DFT results

[CAM-B3LYP] CaAl₂Te₄ (I422, no. 97), under biaxial strain of +2% in the (110) plane: theoretical band gap E_g = 4.65 eV
[TASK] CuNiSn (P6̄2m, no. 189), lattice parameters set to PdNiSn values: theoretical band gap E_g = 0.00 eV